[B3LYP-D4/C-PCM with no outer waters] [BiBr(H2O)7]²⁺ complex in water, DD-8 geometry, singlet: bond length d(Bi-Br) = 2.789 Å, d_min(Bi–OH2) = 2.508 Å, longest Bi–OH2 bond length = 2.676 Å